First-principles data

Q: What does LAK on r²SCAN geometries give for a Zn atom (bonded to 5 O; 3.74 Å from the defect) at an O vacancy holding two H (charge 0; as two H on metals; the missing O was bonded to 2 Ga and 1 Zn; nearest metals Ga at 1.7 Å, Ga at 2.0 Å, Zn at 2.4 Å, Zn at 3.0 Å and Zn at 3.3 Å) in amorphous Ga-Zn oxide (Ga:Zn = 1:1) (remark: such values missed their lab check; a learned potential made the glass)?
A: The quadrupole coupling C_Q of ⁶⁷Zn is -32.2 MHz.

Q: What does DFT (r2SCAN) give for a Zn atom (bonded to 3 O and 1 H; to 3 O without the defect; 1.70 Å from the defect) at an O vacancy holding one H (charge +1; as H on metal; the missing O was bonded to 1 In and 3 Zn; nearest metals Zn at 1.9 Å, Zn at 2.0 Å, In at 2.3 Å, Zn at 2.6 Å and Zn at 3.4 Å) in amorphous In-Zn mixed oxide with a molar In-to-Zn ratio of 1:2 (remark: such values missed their lab check; a learned potential made the glass; the sign means little, as η is near 1)?
A: The quadrupole coupling C_Q of ⁶⁷Zn is 26.1 MHz and the field-gradient asymmetry η is 0.95.

Task: estimate the DFT (r2SCAN) result for a Zn atom (bonded to 4 O; 3.84 Å from the defect) at two interstitial H from a split H2 (charge 0; as one H on metal and a hydroxyl; the metals nearest to either H are Zn at 1.7 Å, Zn at 1.8 Å, In at 2.7 Å, Zn at 2.7 Å and Zn at 2.7 Å) in amorphous indium gallium zinc oxide with an atomic ratio of In:Ga:Zn = 5:1:6 (remark: such values missed their lab check; a learned potential made the glass).
Answer: quadrupole coupling C_Q of ⁶⁷Zn 21.5 MHz and field-gradient asymmetry η 0.69

Q: What does HSE06 on r²SCAN geometries give for a Zn atom (bonded to 4 O; 3.91 Å from the defect) at an O vacancy with one H 2.3 Å away (charge -1; as H on metal; the missing O was bonded to 1 Ga and 3 Zn; the metals nearest to the vacant site are Zn at 1.3 Å, Ga at 1.5 Å, Zn at 2.0 Å, Zn at 2.4 Å and Zn at 3.5 Å) in amorphous Ga-Zn mixed oxide with a molar Ga-to-Zn ratio of 1:5 (remark: such values missed their lab check; a learned potential made the glass; metals trap two of the electrons, and in HSE06 such forms are almost never as stable as charge +1)?
A: The quadrupole coupling C_Q of ⁶⁷Zn is -15.0 MHz.

Q: What does DFT (r2SCAN) give for a Zn atom (bonded to 5 O at 1.91 to 2.46 Å) in amorphous indium gallium zinc oxide with an atomic ratio of In:Ga:Zn = 1:1:4 (melt-quench model no. 6, without defects) (remark: such values missed their lab check; a learned potential made the glass)?
A: The quadrupole coupling C_Q of ⁶⁷Zn is 21.1 MHz and the field-gradient asymmetry η is 0.58.

Q: What does LAK on r²SCAN geometries give for a Zn atom (bonded to 4 O; 3.31 Å from the defect) at interstitial H (charge +1; as a hydroxyl; nearest metals Zn at 2.5 Å, Ga at 2.5 Å, Zn at 2.5 Å, In at 2.7 Å and In at 2.7 Å) in amorphous indium gallium zinc oxide with an atomic ratio of In:Ga:Zn = 2:1:2 (remark: such values missed their lab check; a learned potential made the glass; includes a lasting rearrangement of the glass)?
A: The quadrupole coupling C_Q of ⁶⁷Zn is 22.5 MHz.

Task: estimate the LAK on r²SCAN geometries result for a Zn atom (bonded to 4 O; 3.43 Å from the defect) at an O vacancy with one H 3.7 Å away (charge -1; as H on metal; the missing O was bonded to 4 Zn; the metals nearest to the vacant site are Zn at 1.3 Å, Zn at 1.7 Å, Zn at 1.7 Å, Zn at 2.8 Å and In at 3.3 Å) in amorphous In-Zn mixed oxide with a molar In-to-Zn ratio of 1:3 (remark: such values missed their lab check; a learned potential made the glass; it may ionize in a larger cell; metals trap two of the electrons, and in HSE06 such forms are almost never as stable as charge +1; includes a lasting rearrangement of the glass).
Answer: quadrupole coupling C_Q of ⁶⁷Zn 27.3 MHz

Q: What does LAK on r²SCAN geometries give for a Zn atom (bonded to 4 O; 3.96 Å from the defect) at interstitial H (charge -1; as H on metal; nearest metals Zn at 1.6 Å, Zn at 1.8 Å, Ga at 2.5 Å, Zn at 3.1 Å and Zn at 3.3 Å) in amorphous In-Ga-Zn oxide (In:Ga:Zn = 1:3:6) (remark: such values missed their lab check; a learned potential made the glass; usually not the lowest form at this charge; the sign means little, as η is near 1)?
A: The quadrupole coupling C_Q of ⁶⁷Zn is -12.7 MHz.